Computed values

Within r2SCAN meta-GGA, tetragonal Ag2CuSe4Si [I-4] is found to have an imaginary part of the interband dielectric function at 3 eV of 2.4 and an imaginary part of the interband dielectric function at 5 eV of 7.8.

Within r2SCAN meta-GGA, tetragonal CuRh2Si [P4/mmm] is found to have an average Bader volume of Rh of 15.4 Å^3, an average Bader volume of Cu of 11.0 Å^3 and an average Bader volume of Si of 8.6 Å^3.

Within r2SCAN meta-GGA, orthorhombic Dy4GaS9Sb [Aea2] is found to have an electron DOS effective mass of 3.3 m_0, a conduction-band effective DOS at room temperature of 1.5e+20 per cm³, an energy separation between the two lowest conduction bands of 0.00 eV, a hole effective mass of 2.5 m_0, a hole DOS effective mass of 4.8 m_0 and a VB effective density of states at room temperature of 2.7e+20 per cm³.

monoclinic La4P2SeTe [P2/m] was studied in r2SCAN+rVV10, where its average La Bader charge equals 1.62 e, its average P Bader charge equals -1.86 e, its average Te Bader charge equals -1.34 e and its average Se Bader charge equals -1.41 e.

CrMn2As4 [C2/m] was studied in r2SCAN meta-GGA, where its average Bader volume of Cr equals 10.8 Å^3, its average Bader volume of Mn equals 11.3 Å^3 and its average Bader volume of As equals 23.3 Å^3.

orthorhombic PtRu2Ta3 [Cmmm] was studied in r2SCAN meta-GGA, where its number of 5d electrons per tantalum atom in filled states equals 3.9, its mean energy of the filled tantalum 5d states measured from the Fermi level equals -2.90 eV, its number of 4d electrons per ruthenium atom in filled states equals 7.3, its mean energy of the filled ruthenium 4d states measured from the Fermi level equals -2.92 eV, its number of 5d electrons per platinum atom in filled states equals 8.8 and its mean energy of the filled platinum 5d states measured from the Fermi level equals -4.27 eV.

cubic B12H20N2 [Fm-3] was studied in r2SCAN+rVV10 shifted to the HSE06 gap, where its optical absorption edge at 10 μm⁻¹ (direct transitions only) equals 7.77 eV, its 589 nm absorption coefficient due to k-conserving transitions equals 0.00 per μm and its photovoltaic efficiency limit of a 0.5 μm film from direct optical transitions equals 0.0 %.

Within r2SCAN meta-GGA, Sc3NbRu4 [I4/mmm] is found to have a bare conduction-electron plasma energy E_p of 5.69 eV, a minimum Drude plasma frequency over polarization directions of 5.40 eV, an energy of the lowest-lying plasmon of 11.42 eV, an absorptance averaged over the solar spectrum in the opaque limit of 44 %, a VLT (10 nm film) of 20 % and a spectral extent of optical hyperbolicity of 0.00 eV.

Sr3Mg4Ag4 [Immm] was studied in r2SCAN meta-GGA, where its number of 4d electrons per silver atom in filled states equals 9.9 and its mean energy of the filled silver 4d states measured from the Fermi level equals -5.17 eV.

Ca3Fe2N4 [Imm2] was studied in r2SCAN meta-GGA, where its nearest-neighbour bond length d(Fe–N) equals 1.72 Å and its nearest-neighbour bond length d(Ca–N) equals 2.40 Å.

hexagonal La10P3Sn3 [P-62m] was studied in r2SCAN meta-GGA, where its bare conduction-electron plasma energy E_p equals 1.36 eV, its energy of the lowest-lying plasmon equals 12.62 eV, its absorptance averaged over the solar spectrum in the opaque limit equals 52 %, its VLT (10 nm film) equals 33 %, its spectral extent of optical hyperbolicity equals 0.00 eV and its avg. Im ε_inter for λ from 800 to 2500 nm equals 25.

Hf4AuC2Bi [P-6m2] was studied in r2SCAN meta-GGA, where its spectral extent of optical hyperbolicity equals 0.00 eV and its avg. Im ε_inter for λ from 800 to 2500 nm equals 44.

skutterudite P12PrRu4 was studied in r2SCAN meta-GGA, where its average Bader volume of Pr equals 18.3 Å^3, its average Bader volume of Ru equals 15.0 Å^3 and its average Bader volume of P equals 15.4 Å^3.

Within r2SCAN meta-GGA, monoclinic F8La2Pb [C2/m] is found to have an electron DOS effective mass of 8.6 m_0, a conduction-band effective DOS at room temperature of 6.3e+20 per cm³, an energy separation between the two lowest conduction bands of 0.00 eV, a hole effective mass of 6.3 m_0, a hole DOS effective mass of 10 m_0 and a VB effective density of states at room temperature of 7.9e+20 per cm³.

Within r2SCAN meta-GGA, orthorhombic Cu3Ni [Pnma] is found to have a L* value of 85, an a* coordinate in CIELAB color space of 0.00, a b* coordinate in CIELAB colour space of 4 and a C* (CIELAB color) of 4.

Cs2Mg(H2P2O7)2·2H2O [P-1] was studied in r2SCAN meta-GGA, where its average Bader volume of Cs equals 35.9 Å^3, its average Bader volume of Mg equals 4.7 Å^3, its average Bader volume of H equals 1.5 Å^3, its average Bader volume of P equals 2.9 Å^3 and its average Bader volume of O equals 17.5 Å^3.